Simulation summary

crystal & case & theory & remark & result \\
\hline
atomic H adsorbed on α-cristobalite SiO2(101) with 4.9 Si-H per nm² & surface coverage 0.61 /nm² & r2SCAN+rVV10 & at best metastable, as a reacted form is lower in r2SCAN+rVV10 & adsorbate net charge from Bader analysis 0.01 e; adsorption-induced vacuum level shift 0.01 eV; size of the Hirshfeld-partitioned spin moment on the adsorbed species 0.88 μ_B \\
GaEt3 adsorbed on TiN(111), with a full layer of O in the places of the next N & intact molecule, surface coverage 1.08 nm^-2 & r2SCAN+rVV10 & an idealized termination & adsorbate net charge from Bader analysis 0.09 e; ΔWF on adsorption -0.14 eV \\